Simulation summary

Calculations on Rb$_{3}$Tl$_{2}$NpSe$_{6}$ (C2/m) with r²SCAN+rVV10 yield a net magnetic moment μ of 0.27 μB/atom.
With r²SCAN+rVV10, we obtain for SrGdCuSe$_{3}$ (Pnma) a net magnetic moment μ of 0.00 μB/atom.
With r²SCAN+rVV10, we obtain for FrEuCl$_{3}$ (I4/mcm) a net magnetic moment μ of 1.40 μB/atom.
Calculations on Hf2Zr2Co2In5 (P2/m) with r2SCAN yield a net magnetic moment μ of 0.00 μB/atom.